DFT results

We ran HSE06 on intermetallic AgPt2Ga (I4/mmm) (remark: doubtful: it includes the strain energy of another functional's geometry) and found that its formation enthalpy is -0.44 eV atom⁻¹.
We ran r2SCAN on VTaCB (P-6m2) and found that its formation enthalpy is -0.29 eV atom⁻¹.
We ran HSE06 on Ba2Eu2InGa3Al4 (I4mm) and found that its formation enthalpy is -0.43 eV atom⁻¹.
When GaIn3As4 (P2/m) is calculated with r2SCAN+rVV10, the formation enthalpy is -0.07 eV atom⁻¹.
When SrCa2In2As4 (strontium calcium indium arsenide) (C2/m) is calculated with PET-OMat-S (machine-learned potential), the formation enthalpy is -0.78 eV atom⁻¹.
When BiCuSeTe (R-3m) is calculated with GAM, the formation enthalpy is -0.08 eV atom⁻¹.
We ran LDA on In4PAsSb2 (Cm) and found that its formation enthalpy is -0.12 eV atom⁻¹.
When LiHfIrGe (lithium hafnium iridium germanide) (F-43m) is calculated with LDA, the formation enthalpy is -0.78 eV atom⁻¹.